Within r²SCAN, TaFeRhZn (F-43m) (remark: The state that began with all its spins parallel has moments of quite other sizes, and lies 9.1 meV per spin above this order in r2SCAN, which is far less than in the model. So its spins don't follow the model, and none of these values can be relied on) is found to have a paramagnetic Curie temperature θ_p of -996 K.
FePtO2 (R-3m) was studied in r²SCAN, where its paramagnetic Curie temperature θ_p equals -325 K.
Mg2AlTi3S8 (R-3m) was studied in r²SCAN, where its paramagnetic Curie temperature θ_p equals 95 K.
Within r²SCAN, Fe2ZrGe (Fm-3m) is found to have a paramagnetic Curie temperature θ_p of -319 K.
Mn5SnO8 (C2) was studied in r²SCAN, where its paramagnetic Curie temperature θ_p equals -399 K.
Within r²SCAN, MgV2Rh3 (P4/mmm) is found to have a paramagnetic Curie temperature θ_p of 177 K.
Within r2SCAN+U+rVV10, Rb2LiMnBr5 (Cmc21) is found to have a paramagnetic Curie temperature θ_p of -5.7 K.
Within r²SCAN, La12Co6Ag (Im-3) is found to have a paramagnetic Curie temperature θ_p of 136 K.